DFT results

crystal; symmetry; method; atomic volume [Å3/atom]
TiMnGe; P-62m; r²SCAN; 15.2